Computed values

| crystal | space group | case | method | result |
|---|---|---|---|---|
| SrPd2SiP | I4mm | on the lattice of SrPd2GeP | r²SCAN-L | density of states within about 0.2 eV of the Fermi level 0.457 states/eV per atom |
| Rh2B3 | P63/mmc | - | GGA-PBEsol | density of states within about 0.2 eV of the Fermi level 0.454 states/eV per atom; shear modulus (Hill average) 87.92 GPa; Young's modulus (Hill average) 238.4 GPa; elastic constant C11 313.5 GPa; elastic constant C12 209.0 GPa; elastic constant C13 248.8 GPa |
| CaLaIr | P3m1 | on the lattice of SrLaIr | TPSS | density of states within about 0.2 eV of the Fermi level 0.519 states/eV per atom; mean Fermi velocity 3.128 10⁵ m/s |
| ErInCu4 | F-43m | - | mBEEF | density of states within about 0.2 eV of the Fermi level 1.055 states/eV per atom; spin polarisation near the Fermi level -86.39 %; largest spin moment on one atom 2.620 μB |